Simulation summary

formula	space group	experiment	method	result
YInSTe	R3m	-	PET-MAD-S 1.6 (machine-learned potential)	Hill shear modulus 16.61 GPa; isotropic Young's modulus in the Voigt–Reuss–Hill (VRH) scheme 43.24 GPa; second-order elastic constant C11 68.68 GPa; second-order elastic constant C12 25.52 GPa; second-order elastic constant C13 25.63 GPa; second-order elastic constant C33 43.71 GPa
Sn2CuSb	#160	-	PET-OMAD-S (machine-learned potential)	Hill shear modulus 18.19 GPa; isotropic Young's modulus in the Voigt–Reuss–Hill (VRH) scheme 49.65 GPa; second-order elastic constant C11 78.84 GPa; second-order elastic constant C12 48.22 GPa; second-order elastic constant C13 51.43 GPa; second-order elastic constant C33 94.54 GPa
ordered Cd0.25Zn0.75Te0.5S0.5	#38	-	Stillinger-Weber (force field)	Hill shear modulus 31.53 GPa; isotropic Young's modulus in the Voigt–Reuss–Hill (VRH) scheme 83.22 GPa; highest Γ-point phonon frequency of the simulation cell 419.8 1/cm; excess enthalpy over a mechanical mixture of Amm2 CdZn3S4 and Amm2 CdZn3Te4 42.60 meV per atom; Poisson's ratio (Voigt–Reuss–Hill average) 0.320; isotropic aggregate V_P 4.800 km s⁻¹
SnCdLi2Te4	#121	-	PET-OMat-S (machine-learned potential)	Hill shear modulus 8.25 GPa; isotropic Young's modulus in the Voigt–Reuss–Hill (VRH) scheme 22.29 GPa; second-order elastic constant C11 33.84 GPa; second-order elastic constant C12 25.17 GPa; second-order elastic constant C13 20.12 GPa; second-order elastic constant C33 28.20 GPa
BeMg3TeS3	R3m	-	PET-MAD-S 1.6 (machine-learned potential)	Hill shear modulus 25.18 GPa; isotropic Young's modulus in the Voigt–Reuss–Hill (VRH) scheme 65.94 GPa; second-order elastic constant C11 95.57 GPa; second-order elastic constant C12 36.19 GPa; second-order elastic constant C13 37.07 GPa; second-order elastic constant C33 107.2 GPa
ordered In0.5Al0.5P0.25Sb0.75	#156	-	PET-MAD-S 1.6 (machine-learned potential)	Hill shear modulus 24.61 GPa; isotropic Young's modulus in the Voigt–Reuss–Hill (VRH) scheme 63.60 GPa; second-order elastic constant C11 86.04 GPa; second-order elastic constant C12 36.36 GPa; second-order elastic constant C13 27.06 GPa; second-order elastic constant C33 106.6 GPa
WLaO4	#65	-	DFT (r2SCAN)	Hill shear modulus 51.82 GPa; isotropic Young's modulus in the Voigt–Reuss–Hill (VRH) scheme 141.4 GPa; Poisson's ratio (Voigt–Reuss–Hill average) 0.364; isotropic aggregate V_P 5.727 km s⁻¹; polycrystalline transverse sound velocity 2.645 km s⁻¹; elastic Debye temperature θ_D 364.2 K
ZnCuPdSr	#160	-	PET-OMAD-S (machine-learned potential)	Hill shear modulus 23.64 GPa; isotropic Young's modulus in the Voigt–Reuss–Hill (VRH) scheme 61.85 GPa; second-order elastic constant C11 124.0 GPa; second-order elastic constant C12 56.17 GPa; second-order elastic constant C13 19.06 GPa; second-order elastic constant C33 75.51 GPa
ordered In0.5Al0.5P0.125As0.875	#160	-	PET-MAD-S 1.6 (machine-learned potential)	Hill shear modulus 31.76 GPa; isotropic Young's modulus in the Voigt–Reuss–Hill (VRH) scheme 81.64 GPa; second-order elastic constant C11 111.3 GPa; second-order elastic constant C12 42.60 GPa; second-order elastic constant C13 34.84 GPa; second-order elastic constant C33 123.0 GPa
MgSiPAs	I212121	-	PET-MAD-S 1.6 (machine-learned potential)	Hill shear modulus 33.87 GPa; isotropic Young's modulus in the Voigt–Reuss–Hill (VRH) scheme 86.80 GPa; Poisson's ratio (Voigt–Reuss–Hill average) 0.281; isotropic aggregate V_P 6.127 km s⁻¹; polycrystalline transverse sound velocity 3.380 km s⁻¹; elastic Debye temperature θ_D 399.2 K
Al2CuAsS2	#119	-	PET-OMat-S (machine-learned potential)	Hill shear modulus 36.02 GPa; isotropic Young's modulus in the Voigt–Reuss–Hill (VRH) scheme 93.10 GPa; second-order elastic constant C11 137.1 GPa; second-order elastic constant C12 32.16 GPa; second-order elastic constant C13 58.43 GPa; second-order elastic constant C33 101.4 GPa
YNa2SbO4	#10	-	SevenNet-l3i5 (machine-learned potential)	Hill shear modulus 38.71 GPa; isotropic Young's modulus in the Voigt–Reuss–Hill (VRH) scheme 98.69 GPa; Poisson's ratio (Voigt–Reuss–Hill average) 0.275; isotropic aggregate V_P 5.192 km s⁻¹; polycrystalline transverse sound velocity 2.894 km s⁻¹; elastic Debye temperature θ_D 394.4 K
CaCu2GeSe4	#121	-	PET-MAD-S 1.6 (machine-learned potential)	Hill shear modulus 13.36 GPa; isotropic Young's modulus in the Voigt–Reuss–Hill (VRH) scheme 36.94 GPa; second-order elastic constant C11 83.35 GPa; second-order elastic constant C12 58.80 GPa; second-order elastic constant C13 47.55 GPa; second-order elastic constant C33 47.01 GPa
ordered MgIn0.5Al1.5O4	#166	-	DFT (PBEsol)	Hill shear modulus 86.44 GPa; isotropic Young's modulus in the Voigt–Reuss–Hill (VRH) scheme 222.1 GPa; second-order elastic constant C11 301.1 GPa; second-order elastic constant C12 108.9 GPa; second-order elastic constant C13 93.36 GPa
Pd4Si	Cmmm	Pd4Si (amorphous): shear modulus 34.3 GPa, Young's modulus 88 GPa, Poisson's ratio 0.4	PET-OMat-S (machine-learned potential)	Hill shear modulus 46.31 GPa; isotropic Young's modulus in the Voigt–Reuss–Hill (VRH) scheme 126.1 GPa; Poisson's ratio (Voigt–Reuss–Hill average) 0.362; isotropic aggregate V_P 4.698 km s⁻¹; polycrystalline transverse sound velocity 2.186 km s⁻¹; elastic Debye temperature θ_D 293.6 K
InGa2P2Sb	Cm	-	MACE-MPA-0 (machine-learned potential)	Hill shear modulus 26.41 GPa; isotropic Young's modulus in the Voigt–Reuss–Hill (VRH) scheme 68.49 GPa; Poisson's ratio (Voigt–Reuss–Hill average) 0.296; Vickers hardness (empirical model) 3.988 GPa; isotropic aggregate V_P 4.407 km s⁻¹; polycrystalline transverse sound velocity 2.370 km s⁻¹